DFT results

Task: estimate the r2SCAN result for Sc3MgO (space group Cm, No. 8).
Answer: nearest-neighbour bond length d(Sc–O) 2.02 Å and NN Mg–Mg separation 3.18 Å

Task: estimate the r²SCAN+U+rVV10 result for CoTcO4Cl (space group P-1).
Answer: nearest-neighbour bond length d(Tc–O) 1.68 Å, nearest-neighbour bond length d(Co–O) 2.05 Å and nearest-neighbour bond length d(Co–Cl) 2.34 Å

Task: estimate the r2SCAN result for Y2AuB2 (space group Cmmm, No. 65).
Answer: NN B–B separation 1.70 Å, nearest-neighbour bond length d(Y–B) 2.65 Å and nearest-neighbour bond length d(Y–Au) 3.12 Å

Task: estimate the r2SCAN result for MgZr6Fe2 (space group Immm, No. 71).
Answer: NN Fe–Fe separation 2.35 Å, nearest-neighbour bond length d(Zr–Fe) 2.51 Å and nearest-neighbour bond length d(Mg–Zr) 2.92 Å

Task: estimate the r2SCAN result for FeNi4Ir2 (space group C2/m).
Answer: NN Ni–Ni separation 2.48 Å, nearest-neighbour bond length d(Ni–Ir) 2.50 Å and nearest-neighbour bond length d(Fe–Ir) 2.58 Å

Task: estimate the r²SCAN+rVV10 result for Na3TbTm2Te6 (space group C2/m, No. 12).
Answer: nearest-neighbour bond length d(Tm–Te) 3.04 Å, nearest-neighbour bond length d(Tb–Te) 3.08 Å and nearest-neighbour bond length d(Na–Te) 3.18 Å

Task: estimate the r²SCAN+rVV10 result for BaNd2S4 (space group Pnma, No. 62).
Answer: nearest-neighbour bond length d(Nd–S) 2.77 Å and nearest-neighbour bond length d(Ba–S) 3.17 Å

Task: estimate the r2SCAN result for CeYSeS (space group R3m, No. 160).
Answer: nearest-neighbour bond length d(Y–S) 2.74 Å, nearest-neighbour bond length d(Ce–S) 2.88 Å and nearest-neighbour bond length d(Y–Se) 2.92 Å

Q: What does r2SCAN give for Cr6NiIr5 (space group Immm)?
A: The nearest-neighbour bond length d(Cr–Ir) is 2.59 Å and the nearest-neighbour bond length d(Cr–Ni) is 2.63 Å.

Task: estimate the r2SCAN result for Mg3Ga2Al2 (space group Immm, No. 71).
Answer: NN Al–Al separation 2.63 Å, nearest-neighbour bond length d(Ga–Al) 2.65 Å, nearest-neighbour bond length d(Mg–Ga) 2.84 Å and nearest-neighbour bond length d(Mg–Al) 2.95 Å

Task: estimate the r2SCAN result for Tl3BiNp2O9 (space group P-3m1, No. 164).
Answer: nearest-neighbour bond length d(Np–O) 2.02 Å, nearest-neighbour bond length d(Bi–O) 2.34 Å and nearest-neighbour bond length d(Tl–O) 3.04 Å

Task: estimate the r2SCAN result for AgTe2F11 (space group Ima2, No. 46).
Answer: nearest-neighbour bond length d(Te–F) 1.83 Å and nearest-neighbour bond length d(Ag–F) 2.37 Å

Q: What does r2SCAN give for Fr2Al2As2O7 (space group Imm2, No. 44)?
A: The nearest-neighbour bond length d(Al–O) is 1.72 Å, the nearest-neighbour bond length d(As–O) is 1.76 Å and the nearest-neighbour bond length d(Fr–O) is 3.12 Å.

Task: estimate the r²SCAN+rVV10 result for Y4AlAt5 (space group C2/m, No. 12).
Answer: nearest-neighbour bond length d(Y–Al) 2.78 Å and nearest-neighbour bond length d(Y–At) 3.19 Å

Task: estimate the r²SCAN+rVV10 result for Ba2AsSe4 (space group P21/m, No. 11).
Answer: nearest-neighbour bond length d(As–Se) 2.36 Å and nearest-neighbour bond length d(Ba–Se) 3.33 Å

Task: estimate the r2SCAN result for trigonal LaSc3(BO3)4.
Answer: nearest-neighbour bond length d(B–O) 1.37 Å, nearest-neighbour bond length d(Sc–O) 2.06 Å and nearest-neighbour bond length d(La–O) 2.37 Å

Task: estimate the r2SCAN result for Ba2AgAu (space group Pmc21, No. 26).
Answer: nearest-neighbour bond length d(Ag–Au) 3.00 Å, nearest-neighbour bond length d(Ba–Ag) 3.42 Å and nearest-neighbour bond length d(Ba–Au) 3.45 Å

Q: What does r²SCAN+rVV10 give for Ba2MgPt3Sb4 (space group P-4m2, No. 115)?
A: The nearest-neighbour bond length d(Pt–Sb) is 2.69 Å, the nearest-neighbour bond length d(Mg–Sb) is 2.82 Å and the nearest-neighbour bond length d(Ba–Sb) is 3.58 Å.

Q: What does r²SCAN+rVV10 give for TcIBr3 (space group Cc, No. 9)?
A: The nearest-neighbour bond length d(Tc–Br) is 2.41 Å and the nearest-neighbour bond length d(Tc–I) is 2.59 Å.

Task: estimate the r2SCAN result for LaPd7Cu5 (space group Imm2).
Answer: NN Cu–Cu separation 2.49 Å, nearest-neighbour bond length d(Pd–Cu) 2.54 Å and nearest-neighbour bond length d(La–Pd) 3.02 Å

Q: What does r2SCAN give for Ca5GaSi2 (space group I4/mcm, No. 140)?
A: The NN Si–Si separation is 2.41 Å, the nearest-neighbour bond length d(Ca–Si) is 3.09 Å and the nearest-neighbour bond length d(Ca–Ga) is 3.29 Å.

Q: What does r2SCAN give for CaMnFeC2 (space group I-4m2)?
A: The nearest-neighbour bond length d(Fe–C) is 1.95 Å, the nearest-neighbour bond length d(Mn–C) is 1.95 Å and the nearest-neighbour bond length d(Ca–C) is 2.92 Å.

Task: estimate the r²SCAN+rVV10 result for Cs3Sb2Br3Cl6 (space group P-3m1).
Answer: nearest-neighbour bond length d(Sb–Cl) 2.51 Å, nearest-neighbour bond length d(Sb–Br) 2.92 Å, nearest-neighbour bond length d(Cs–Cl) 3.68 Å and nearest-neighbour bond length d(Cs–Br) 3.83 Å

Q: What does r2SCAN give for PdAg2Au4 (space group Cmmm)?
A: The NN Ag–Ag separation is 2.80 Å, the nearest-neighbour bond length d(Pd–Au) is 2.82 Å and the NN Au–Au separation is 2.85 Å.